Simulation summary

## In5Sb4Bi (Imm2), (100) surface, 9.3 Å film
GGA-PBEsol results
IP: 4.47 eV

## CdSeTeZn (P3m1), (11-20) slab, 6.5 Å thick
PBE+D3(BJ) results
IP: 5.41 eV

## hexagonal GeO2, (0001) slab, 11.4 Å thick
HSEsol results
IP: 9.72 eV

## Li2Te, film, in (111) orientation,, approximately 11 Å thick, with In on the outermost Li sites
DFT-LDA results
IP: 4.61 eV